First-principles data

rubidium lithium oxide Rb5LiO6 [Imm2] by vdW-DF2 (remark: doubtful: the cell and its end members may not have kept one structure) -> alloy formation enthalpy from the Immm parent compounds RbO and LiO 25.52 meV atom⁻¹